Compound  System  Theory  Remark  Energy change on moving Si from the middle of the film to this site (negative if favorable) [eV per Si]
freestanding (111)-oriented Hf0.5Zr0.5O2 thin film 6 cation layers thick, cut from the ferroelectric orthorhombic Pca2_1 phase  polar axis c, Hf and Zr in alternate planes, with 1 × (OH⁻ added on the positive face and H⁺ added on the negative face), doped with 1 Si for Hf per 45 Å² cell, dopants in the outermost cation layer at the polarization's negative face  r2SCAN+rVV10  this method missed its lab check; includes a lasting rearrangement of the host  -1.466